Simulation summary

Compound  Space group  System  experimental value  Method  Remark  net magnetization [μ_B/atom]
WRu2Co3  P3m1, No. 156  -  -  GGA-PBEsol  -  0.51
CuCrSi2O6  C222, No. 21  -  -  PBE+U  -  0.30
ordered VS1.5Se0.5  -  2D sheet, on the lattice of Sn2S3Se  -  GGA-PBE  -  0.33
CrNbS4  Cmmm  -0.75% biaxial strain in the (001) plane  -  LDA  -  0.38
CdMnTe2  P-3m1  -3% uniaxial strain along [0001], other dimensions held  -  LDA  -  0.99
Sm2O2Te  I4/mmm, No. 139  -  -  GGA-PBEsol  -  2.01
Mn6AgZnN2  P4/mmm, No. 123  +1.6% uniaxial strain along [100]  -  GGA-PBEsol  -  1.07
WTi3O8  C222, No. 21  -3% biaxial strain in the (010) plane  -  PW91  -  0.13
Co2Ni7Cu19  P4mm, No. 99  -  -  GGA-PBE  -  0.15
Fe4Co3Ni  I4/mmm, No. 139  -1.2% biaxial strain in the (100) plane  -  GGA-PBE  -  2.12
W2NiAl5  P4/mmm, No. 123  -  -  GGA-PBEsol  -  0.02
MoTiCr2N4  P2/m  -  -  r²SCAN  doubtful  0.49
Fe3CoPtNi  P4mm, No. 99  +0.5% biaxial strain in the (001) plane  -  revPBE  -  1.84
Fe3In2  R-3m, No. 166  -0.5% biaxial strain in the (0001) plane  -  GGA-PBEsol  -  1.16
Co2AlCu  P-6m2  -  -  GGA-PBE  -  0.54
Sr3Ni2Sn4O14  C2, No. 5  -  -  r²SCAN  -  0.09
MnFe3  R-3m, No. 166  -1% biaxial strain in the (11-20) plane  -  GGA-PBEsol  -  1.76
tetragonal PbVO3  -  spins alternating (100) planes  -  GGA-PBE  -  0.00
VSSe  -  2D sheet, on the lattice of MoSSe  -  GGA-PBEsol  -  0.28
TiSi2C2Sn  P3m1, No. 156  at 2 GPa  -  GGA-PBEsol  -  0.05
Li2NiW2O8  P-1, No. 2  -  -  mBJ  -  0.15
CdV2P4O14  P-1  -  -  PBE+U  -  0.19
BaNi2P2O8  R-3, No. 148  -  -  PW91  -  0.00
RuIrCo  P3m1  -0.75% biaxial strain in the (0001) plane  -  GGA-PBEsol  -  0.00
TiV2NbO8  Cmmm, No. 65  -1.5% biaxial strain in the (001) plane  -  GGA-PBEsol  -  0.25
CoCuNiSn  F-43m  -  -  GGA-PBE  -  0.13
Li2SmNd  Fm-3m  -  -  GGA-PBEsol  -  2.87
PtFe2O4  Imma, No. 74  -  -  PBE+U  -  0.00
Fe2CrCGe  Cmcm  -  -  GGA-PBE  -  0.55
Eu2HfZrO6  Fm-3m  -  -  PBE+U  -  1.40
Co  Fm-3m, No. 225  -  saturation moment per atom = 1.7 μB (close-packed cubic)  AM05  -  1.58
Sr5V2SbO10  Cm, No. 8  -  -  r²SCAN  -  0.17